First-principles data

Task: estimate the HSE result for CsNaCd$_{2}$P$_{2}$ (space group P4mm).
Answer: formation enthalpy -0.34 eV atom⁻¹

Q: What does MS-PBEl give for PdCoIn$_{4}$ (space group P4/mmm)?
A: The formation enthalpy is -0.16 eV atom⁻¹.